We ran LDA on Nb6Pt3CuNi2 (C2/m) (remark: doubtful: it includes the strain energy of another functional's geometry) and found that its mixing enthalpy with respect to P4/mmm Nb2PtNi and P4/mmm Nb2PtCu is -2.604 meV/atom.